Calculated properties

ZnO2 [Pa-3], +3% uniaxial strain along [111] by PET-MAD-S 1.6+D3(BJ) (machine-learned potential) -> E(ε) − E(0) 4.883 meV per atom, uniaxial normal stress (compression negative) 5.684 GPa
TiSiGe [No. 43], uniaxial ε_[100] = +3%, ε$_{⊥}$ = 0 by GGA-PBEsol (remark: doubtful) -> E(ε) − E(0) 9.911 meV per atom
tetragonal LaVO4 [I41/amd], +2.25% biaxial strain in the (001) plane, other dimensions held by r²SCAN -> E(ε) − E(0) 9.520 meV per atom, mean biaxial stress (tension positive) 4.468 GPa
Ga$_{5}$N$_{4}$Sb [No. 160], (0001) biaxial strain, ε = +1% by GFN1-xTB (tight binding) -> E(ε) − E(0) 1.755 meV per atom, mean biaxial stress (tension positive) 1.806 GPa
Zn$_{3}$CdHgSeTe$_{4}$ [No. 6], -1.5% strain applied along the [010] axis by Stillinger-Weber (force field) -> E(ε) − E(0) 1.016 meV per atom, uniaxial normal stress (compression negative) -0.730 GPa
ZrTeSe4 [C2/m], +1.5% biaxial strain in the (100) plane by rev-vdW-DF2 -> E(ε) − E(0) 3.836 meV per atom, mean biaxial stress (tension positive) 1.541 GPa
BaSrZr$_{2}$O$_{6}$ [No. 38], (100) biaxial strain, ε = +1% by GGA-PBEsol -> E(ε) − E(0) 2.674 meV per atom, mean biaxial stress (tension positive) 3.160 GPa
CaMgGe [No. 189], uniaxial ε_[0001] = +2.4%, ε$_{⊥}$ = 0 by PET-OMat-S (machine-learned potential) -> E(ε) − E(0) 3.480 meV per atom, uniaxial normal stress (compression negative) 1.938 GPa
Ti$_{2}$Cu$_{3}$Ag$_{3}$ [No. 25], (001) biaxial strain, ε = +1.2% by EAM (force field) -> E(ε) − E(0) 2.110 meV per atom, mean biaxial stress (tension positive) 1.767 GPa
ordered BaSn$_{0.75}$Ge$_{2.25}$ [No. 8], -1.6% strain applied along the [001] axis by PET-OMat-S (machine-learned potential) -> E(ε) − E(0) 1.383 meV per atom, uniaxial normal stress (compression negative) -1.005 GPa
LiCuZnHfS$_{4}$ [No. 16], -2% strain applied along the [010] axis by PET-MAD-S 1.6 (machine-learned potential) -> E(ε) − E(0) 0.847 meV per atom, uniaxial normal stress (compression negative) -0.655 GPa
In2HfSiO7 [Cm], -0.8% uniaxial strain along [001] by PET-OMAD-S (machine-learned potential) -> E(ε) − E(0) 0.279 meV per atom, uniaxial normal stress (compression negative) -0.795 GPa
Y2CuAgSe4 [Pm], -2.4% biaxial strain in the (001) plane by MACE-MPA-0 (machine-learned potential) -> E(ε) − E(0) 8.810 meV per atom, mean biaxial stress (tension positive) -2.367 GPa
FeGa$_{3}$ [No. 136], +6.75% shear deformation between [100] and [001] by PET-OMat-S (machine-learned potential) -> E(ε) − E(0) 18.42 meV per atom, shearing stress 5.390 GPa
Sr2SnO4 [P42/ncm], +1.2% biaxial strain in the (001) plane by rigid-ion Morse (force field) (remark: doubtful) -> E(ε) − E(0) 2.677 meV per atom, mean biaxial stress (tension positive) 2.260 GPa
bcc Mo, +2.4% strain applied along the [001] axis by AM05 (remark: doubtful) -> E(ε) − E(0) 11.30 meV per atom